Relaxed structures from a DFT study of H at the coincidence interface of Ir(111) with N-terminated WC-type TaN(0001)

They can include metastable forms and reference structures, such as a clean host or a free molecule. Learned potentials proposed many of the starting structures, and made any amorphous part.

A periodic cell (HIr92N52Ta39), relaxed in r2SCAN with the first 42 atoms held:
184
Lattice="10.8748 0 0 -5.4374 9.4178 0 -0.4424 0.3898 22.8331" pbc="T T T"
Ta 2.518 2.429 19.241
Ta 5.437 3.144 19.211
Ta 8.373 3.817 19.227
Ta 0.431 4.548 19.25
Ta 3.359 5.335 19.235
Ta 6.307 6.026 19.199
Ta -1.634 6.714 19.235
Ta -3.7 8.926 19.242
Ta 7.546 0.942 19.285
Ta -0.363 1.655 19.287
Ta 1.271 7.481 19.29
Ta 4.24 8.224 19.278
Ta -0.823 9.672 19.267
N 5.052 4.891 20.339
N -2.933 5.482 20.339
N 4.171 2.059 20.404
N 7.041 2.669 20.366
N -0.926 3.288 20.415
N 2.119 4.188 20.413
N -0.013 6.172 20.416
N 3.01 7.044 20.401
N 6.004 7.678 20.366
N -2.02 8.349 20.378
N 9.274 0.473 20.512
N 1.413 1.151 20.454
N 0.789 9.212 20.477
Ir 5.238 0.463 22.201
Ir -0.283 5.341 22.249
Ir -0.427 0.524 22.306
Ir 2.227 0.54 22.324
Ir 7.886 0.484 22.339
Ir 3.841 2.701 22.312
Ir 6.597 2.845 22.31
Ir -1.568 2.986 22.341
Ir 2.414 5.045 22.276
Ir 5.122 5.132 22.324
Ir -3.023 5.276 22.327
Ir 3.671 7.456 22.255
Ir -4.503 7.576 22.338
Ir -1.763 7.695 22.265
Ir 1.035 7.58 22.386
Ir 1.052 2.857 22.463
Ir -1.255 8.744 1.647
Ir 2.853 1.642 1.711
Ir 5.595 1.647 1.658
Ir 0.109 1.683 1.721
Ir 8.306 1.697 1.681
Ir 1.478 4.039 1.704
Ir 4.214 3.984 1.666
Ir 6.93 4.032 1.654
Ir -1.235 4.08 1.685
Ir 2.832 6.341 1.667
Ir -2.617 6.406 1.667
Ir 0.098 6.404 1.677
Ir 5.529 6.357 1.666
Ir -4.008 8.726 1.692
Ir 1.494 8.739 1.685
Ir 4.191 8.719 1.687
Ir 1.476 0.883 3.916
Ir 4.207 0.873 3.881
Ir 6.913 0.878 3.888
Ir 9.618 0.889 3.911
Ir 2.843 3.215 3.884
Ir 5.557 3.224 3.885
Ir 8.261 3.243 3.887
Ir 0.108 3.255 3.903
Ir -1.259 5.603 3.907
Ir 1.478 5.577 3.903
Ir 4.186 5.566 3.888
Ir 6.9 5.586 3.883
Ir -2.596 7.946 3.893
Ir 2.825 7.93 3.898
Ir 5.539 7.925 3.905
Ir 0.121 7.951 3.907
Ir -1.263 2.441 6.112
Ir 1.458 2.446 6.127
Ir 4.191 2.441 6.126
Ir 6.902 2.445 6.126
Ir -2.618 4.803 6.134
Ir 0.097 4.798 6.117
Ir 2.814 4.789 6.135
Ir 5.544 4.784 6.12
Ir 1.465 7.146 6.123
Ir 4.185 7.135 6.103
Ir -3.963 7.15 6.111
Ir -1.255 7.157 6.119
Ir -5.33 9.501 6.091
Ir -2.603 9.511 6.111
Ir 0.117 9.501 6.138
Ir 2.824 9.491 6.121
Ir 0.053 1.647 8.301
Ir 8.214 1.633 8.334
Ir 2.827 1.68 8.329
Ir 4.16 3.977 8.349
Ir 6.885 4.016 8.348
Ir 5.557 6.32 8.327
Ir 0.097 6.36 8.289
Ir -3.962 8.739 8.295
Ir 4.191 8.671 8.299
Ir 5.559 1.644 8.358
Ir -1.299 4.037 8.359
Ir 1.386 4.027 8.38
Ir 2.805 6.305 8.361
Ir -2.565 6.402 8.38
Ir 1.471 8.637 8.397
Ir -1.212 8.724 8.363
Ir 5.613 7.903 10.448
Ir 9.554 0.776 10.461
Ir 1.409 0.923 10.451
Ir 4.2 1.079 10.505
Ir 8.004 3.115 10.518
Ir -0.118 3.155 10.478
Ir 2.639 3.317 10.536
Ir 4.361 5.393 10.508
Ir 7.064 5.63 10.531
Ir 2.957 7.76 10.482
Ir -2.579 8.102 10.469
Ir 6.858 0.642 10.564
H 0.05 6.305 11.284
N 4.262 1.939 12.294
N 7.153 2.695 12.281
N -0.698 3.383 12.345
N 2.15 4.094 12.3
N 5.041 4.825 12.288
N -2.903 5.582 12.297
N 0.048 6.299 12.305
N 2.927 7.096 12.336
N -2.087 8.395 12.345
N 0.908 9.214 12.298
N 9.299 0.533 12.416
N 1.312 1.167 12.417
N 5.853 7.778 12.412
Ta 8.423 3.871 13.45
Ta 3.383 5.344 13.449
Ta 4.641 0.242 13.454
Ta 7.563 1 13.482
Ta -0.361 1.718 13.535
Ta 2.582 2.427 13.473
Ta 5.486 3.153 13.466
Ta 0.489 4.615 13.475
Ta 6.302 6.03 13.462
Ta -1.631 6.742 13.48
Ta 1.276 7.52 13.486
Ta 4.202 8.227 13.529
Ta -3.711 8.928 13.528
N 5.054 4.839 14.945
N -2.887 5.539 14.947
N 0.042 6.282 14.946
N 9.233 0.494 15.006
N 1.3 1.213 15
N 4.22 1.936 14.955
N 7.15 2.657 14.954
N -0.795 3.379 14.976
N 2.14 4.119 14.954
N 2.961 7.018 14.976
N 5.888 7.73 14.991
N -2.052 8.454 14.973
N 0.862 9.189 14.966
Ta 5.469 3.139 16.344
Ta 6.308 6.035 16.348
Ta 7.561 0.965 16.384
Ta -0.381 1.69 16.398
Ta 2.545 2.42 16.368
Ta 8.401 3.856 16.353
Ta 0.453 4.588 16.36
Ta 3.376 5.319 16.353
Ta -1.635 6.759 16.353
Ta 1.287 7.49 16.375
Ta 4.214 8.213 16.39
Ta -3.724 8.935 16.38
Ta -0.802 9.662 16.366
N 5.039 4.834 17.732
N -2.892 5.542 17.734
N 9.239 0.475 17.813
N 1.297 1.206 17.779
N 4.209 1.935 17.762
N 7.136 2.635 17.756
N -0.808 3.366 17.77
N 2.11 4.113 17.758
N 0.033 6.272 17.774
N 2.944 7.008 17.779
N 5.893 7.726 17.761
N -2.042 8.452 17.762
N 0.865 9.174 17.805

A slab (HIr92N52Ta39), relaxed in r2SCAN with the first 42 atoms held:
184
Lattice="10.8748 0 0 -5.4374 9.4178 0 0 0 33.91" pbc="T T F"
Ta 2.518 2.429 13.333
Ta 5.437 3.144 13.303
Ta 8.373 3.817 13.319
Ta 0.431 4.548 13.342
Ta 3.359 5.335 13.327
Ta 6.307 6.026 13.291
Ta -1.634 6.714 13.327
Ta -3.7 8.926 13.334
Ta 4.614 0.254 13.359
Ta 7.546 0.942 13.377
Ta -0.363 1.655 13.379
Ta 1.271 7.481 13.382
Ta 4.24 8.224 13.37
N 5.052 4.891 14.431
N -2.933 5.482 14.431
N 1.413 1.151 14.546
N 4.171 2.059 14.496
N 7.041 2.669 14.458
N -0.926 3.288 14.507
N 2.119 4.188 14.505
N -0.013 6.172 14.508
N 3.01 7.044 14.493
N 6.004 7.678 14.458
N -2.02 8.349 14.47
N 9.274 0.473 14.604
N 0.789 9.212 14.569
Ir 5.238 0.463 16.293
Ir -0.283 5.341 16.341
Ir 3.671 7.456 16.347
Ir 2.227 0.54 16.417
Ir 7.886 0.484 16.431
Ir 10.448 0.524 16.398
Ir 3.841 2.701 16.404
Ir 6.597 2.845 16.402
Ir -1.568 2.986 16.433
Ir 2.414 5.045 16.368
Ir 5.122 5.132 16.416
Ir -3.023 5.276 16.419
Ir 6.372 7.576 16.43
Ir -1.763 7.695 16.357
Ir 1.035 7.58 16.478
Ir 1.052 2.857 16.555
H 0.041 6.271 5.403
N 0.035 6.27 6.42
N 9.225 0.482 6.543
N 1.289 1.193 6.533
N 4.193 1.961 6.496
N 7.11 2.617 6.498
N -0.816 3.422 6.512
N 2.125 4.171 6.502
N 5.08 4.81 6.482
N -2.827 5.501 6.493
N 2.924 6.958 6.514
N 5.871 7.698 6.524
N -2.024 8.424 6.506
N 0.785 9.128 6.523
Ta 4.59 0.284 7.485
Ta 7.559 0.909 7.532
Ta -0.385 1.697 7.535
Ta 2.487 2.416 7.519
Ta 5.463 3.122 7.476
Ta 8.358 3.797 7.479
Ta 0.465 4.517 7.54
Ta 3.434 5.296 7.463
Ta 6.342 6.043 7.494
Ta -1.701 6.765 7.528
Ta 4.189 8.211 7.536
Ta -3.742 8.906 7.518
Ta 1.332 7.522 7.556
N 0.028 6.268 8.995
N 9.229 0.471 9.123
N 1.273 1.197 9.112
N 4.205 1.902 9.088
N 7.146 2.64 9.09
N -0.797 3.34 9.103
N 2.095 4.058 9.098
N 5.027 4.825 9.073
N -2.924 5.567 9.083
N 2.959 7.031 9.109
N 5.878 7.734 9.101
N -2.086 8.441 9.094
N 0.903 9.168 9.118
Ta 5.458 3.127 10.441
Ta 8.393 3.85 10.446
Ta 3.359 5.306 10.444
Ta 6.292 6.031 10.443
Ta -1.647 6.751 10.447
Ta 4.631 0.227 10.46
Ta 7.559 0.954 10.486
Ta -0.391 1.674 10.489
Ta 2.532 2.4 10.467
Ta 0.44 4.572 10.458
Ta 1.283 7.478 10.476
Ta 4.21 8.205 10.483
Ta -3.738 8.928 10.468
N 5.028 4.826 11.83
N -2.899 5.538 11.833
N 9.235 0.466 11.913
N 1.289 1.198 11.878
N 4.207 1.925 11.862
N 7.131 2.631 11.856
N -0.815 3.356 11.87
N 2.1 4.105 11.859
N 0.027 6.264 11.875
N 2.939 7.001 11.88
N 5.89 7.72 11.859
N -2.048 8.444 11.86
N 0.862 9.165 11.909
Ir 5.155 2.05 18.584
Ir 2.421 2.052 18.637
Ir 7.864 2.093 18.606
Ir 1.044 4.441 18.622
Ir 3.781 4.39 18.591
Ir 6.493 4.428 18.579
Ir -1.672 4.474 18.608
Ir 2.4 6.745 18.594
Ir -3.054 6.803 18.589
Ir -0.34 6.805 18.6
Ir 5.098 6.752 18.592
Ir -4.444 9.128 18.623
Ir -1.698 9.149 18.571
Ir 1.054 9.141 18.605
Ir 3.757 9.121 18.62
Ir -0.326 2.082 18.654
Ir 1.041 1.286 20.842
Ir 3.766 1.275 20.808
Ir 6.475 1.278 20.815
Ir 9.189 1.292 20.839
Ir 2.408 3.633 20.81
Ir 5.126 3.633 20.813
Ir 7.838 3.645 20.813
Ir -0.315 3.661 20.831
Ir -1.681 6.007 20.831
Ir 1.045 5.994 20.824
Ir 3.755 5.984 20.812
Ir 6.478 5.992 20.811
Ir -3.033 8.347 20.823
Ir 2.389 8.343 20.827
Ir 5.108 8.337 20.834
Ir -0.318 8.352 20.828
Ir 5.123 0.496 23.045
Ir 3.762 2.858 23.039
Ir 6.478 2.86 23.039
Ir 9.192 2.852 23.048
Ir 2.389 5.211 23.046
Ir 5.12 5.2 23.037
Ir 7.838 5.215 23.044
Ir 3.759 7.553 23.041
Ir 6.475 7.559 23.044
Ir 2.403 0.506 23.051
Ir 7.835 0.497 23.051
Ir 10.556 0.496 23.084
Ir 1.043 2.853 23.056
Ir -0.324 5.201 23.055
Ir -1.692 7.573 23.058
Ir 1.043 7.568 23.063
Ir -0.324 2.076 25.229
Ir 2.417 2.079 25.238
Ir 7.817 2.074 25.238
Ir -0.325 6.779 25.227
Ir 5.115 6.757 25.236
Ir -4.391 9.125 25.229
Ir 3.746 9.121 25.23
Ir 5.118 2.069 25.265
Ir 3.759 4.422 25.262
Ir 6.476 4.422 25.261
Ir -1.663 4.472 25.284
Ir 1.016 4.472 25.285
Ir -2.99 6.772 25.289
Ir 2.343 6.771 25.286
Ir -1.648 9.093 25.288
Ir 1.004 9.09 25.297
Ir 1.057 1.296 27.411
Ir 3.794 1.291 27.371
Ir 6.436 1.288 27.373
Ir 9.175 1.297 27.411
Ir -0.321 3.518 27.381
Ir 2.423 3.672 27.368
Ir 7.808 3.673 27.37
Ir 6.488 5.95 27.369
Ir 3.74 5.951 27.37
Ir 5.115 8.322 27.411
Ir -3.148 8.408 27.385
Ir 2.502 8.405 27.384

A slab (HIr93N52Ta39), relaxed in r2SCAN with the first 42 atoms held:
185
Lattice="10.8748 0 0 -5.4374 9.4178 0 0 0 33.91" pbc="T T F"
Ta 2.518 2.429 13.333
Ta 5.437 3.144 13.303
Ta 8.373 3.817 13.319
Ta 0.431 4.548 13.342
Ta 3.359 5.335 13.327
Ta 6.307 6.026 13.291
Ta -1.634 6.714 13.327
Ta -3.7 8.926 13.334
Ta 4.614 0.254 13.359
Ta 7.546 0.942 13.377
Ta -0.363 1.655 13.379
Ta 1.271 7.481 13.382
Ta 4.24 8.224 13.37
N 5.052 4.891 14.431
N -2.933 5.482 14.431
N 1.413 1.151 14.546
N 4.171 2.059 14.496
N 7.041 2.669 14.458
N -0.926 3.288 14.507
N 2.119 4.188 14.505
N -0.013 6.172 14.508
N 3.01 7.044 14.493
N 6.004 7.678 14.458
N -2.02 8.349 14.47
N 9.274 0.473 14.604
N 0.789 9.212 14.569
Ir 5.238 0.463 16.293
Ir -0.283 5.341 16.341
Ir 3.671 7.456 16.347
Ir 2.227 0.54 16.417
Ir 7.886 0.484 16.431
Ir 10.448 0.524 16.398
Ir 3.841 2.701 16.404
Ir 6.597 2.845 16.402
Ir -1.568 2.986 16.433
Ir 2.414 5.045 16.368
Ir 5.122 5.132 16.416
Ir -3.023 5.276 16.419
Ir 6.372 7.576 16.43
Ir -1.763 7.695 16.357
Ir 1.035 7.58 16.478
Ir 1.052 2.857 16.555
N 9.226 0.483 6.527
N 1.279 1.205 6.517
N 4.205 1.928 6.51
N 7.135 2.653 6.512
N -0.811 3.379 6.517
N 2.118 4.104 6.511
N 5.044 4.825 6.499
N -2.903 5.55 6.502
N 0.026 6.277 6.518
N 2.954 7.001 6.521
N 5.879 7.722 6.51
N -2.07 8.447 6.513
N 0.858 9.174 6.527
Ta 4.62 0.231 7.51
Ta 7.552 0.957 7.52
Ta -0.394 1.684 7.52
Ta 2.531 2.405 7.506
Ta 5.459 3.126 7.494
Ta 8.393 3.853 7.499
Ta 0.45 4.579 7.508
Ta 3.373 5.303 7.5
Ta 6.297 6.027 7.487
Ta -1.647 6.752 7.499
Ta 1.284 7.479 7.519
Ta 4.206 8.209 7.517
Ta -3.747 8.929 7.505
N 9.227 0.471 9.109
N 1.276 1.196 9.098
N 4.204 1.915 9.088
N 7.136 2.632 9.09
N -0.809 3.36 9.096
N 2.111 4.094 9.09
N 5.038 4.82 9.076
N -2.897 5.538 9.078
N 0.032 6.267 9.096
N 2.949 7.003 9.1
N 5.878 7.726 9.088
N -2.06 8.442 9.091
N 0.866 9.162 9.107
Ta 5.459 3.126 10.446
Ta 6.299 6.028 10.439
Ta 4.627 0.231 10.468
Ta 7.555 0.95 10.481
Ta -0.391 1.675 10.481
Ta 2.531 2.406 10.462
Ta 8.392 3.844 10.452
Ta 0.442 4.574 10.464
Ta 3.365 5.307 10.454
Ta -1.644 6.749 10.454
Ta 1.28 7.476 10.481
Ta 4.209 8.203 10.474
Ta -3.735 8.926 10.46
N 5.034 4.828 11.832
N -2.899 5.535 11.834
N 9.237 0.465 11.908
N 1.288 1.196 11.873
N 4.203 1.928 11.863
N 7.131 2.625 11.857
N -0.815 3.352 11.87
N 2.103 4.104 11.861
N 0.027 6.265 11.88
N 2.942 7.003 11.88
N 5.889 7.721 11.854
N -2.051 8.447 11.861
N 0.861 9.167 11.909
Ir 2.422 2.053 18.637
Ir 5.157 2.052 18.585
Ir 7.867 2.094 18.606
Ir 1.046 4.442 18.623
Ir 3.783 4.391 18.593
Ir 6.495 4.43 18.582
Ir -1.67 4.474 18.61
Ir 2.399 6.744 18.591
Ir -3.052 6.804 18.591
Ir -0.339 6.806 18.604
Ir 5.099 6.754 18.592
Ir -4.44 9.128 18.623
Ir -1.695 9.149 18.572
Ir 1.053 9.142 18.603
Ir 3.756 9.119 18.612
Ir -0.323 2.085 18.655
Ir 1.047 1.291 20.846
Ir 3.768 1.277 20.811
Ir 6.478 1.279 20.814
Ir 9.193 1.285 20.832
Ir 2.41 3.634 20.812
Ir 5.128 3.634 20.813
Ir 7.84 3.643 20.814
Ir -0.313 3.659 20.835
Ir -1.68 6.007 20.829
Ir 1.046 5.994 20.83
Ir 3.756 5.986 20.812
Ir 6.477 5.995 20.81
Ir 2.394 8.346 20.81
Ir 5.103 8.346 20.828
Ir -3.034 8.351 20.827
Ir -0.316 8.353 20.833
Ir 5.129 0.494 23.043
Ir 7.84 0.494 23.044
Ir 3.767 2.86 23.042
Ir 6.481 2.859 23.042
Ir 2.392 5.215 23.046
Ir 5.123 5.206 23.036
Ir 7.839 5.216 23.041
Ir 3.76 7.559 23.034
Ir 6.483 7.559 23.047
Ir 2.412 0.51 23.057
Ir 10.558 0.494 23.069
Ir 1.052 2.859 23.064
Ir 9.195 2.856 23.055
Ir -0.317 5.207 23.062
Ir -1.683 7.576 23.062
Ir 1.038 7.565 23.068
Ir -0.3 2.074 25.239
Ir 7.816 2.061 25.236
Ir -1.659 4.432 25.237
Ir -3.02 6.791 25.238
Ir 5.103 6.765 25.231
Ir 3.757 9.129 25.226
Ir -4.383 9.156 25.241
Ir 2.421 2.084 25.256
Ir 5.12 2.072 25.266
Ir 3.767 4.423 25.263
Ir 6.447 4.409 25.269
Ir 1.039 4.465 25.291
Ir -0.317 6.781 25.293
Ir 2.347 6.774 25.284
Ir -1.64 9.114 25.29
Ir 1.01 9.089 25.293
Ir 1.083 1.285 27.44
Ir 3.818 1.28 27.376
Ir 6.432 1.274 27.382
Ir 9.179 1.289 27.415
Ir -0.398 3.623 27.418
Ir 7.838 3.603 27.383
Ir 2.471 3.697 27.388
Ir -1.817 5.923 27.383
Ir 3.738 5.963 27.379
Ir 6.45 6.025 27.383
Ir -3.084 8.327 27.395
Ir 5.128 8.344 27.413
Ir 2.514 8.405 27.382
H 1.046 2.905 28.408
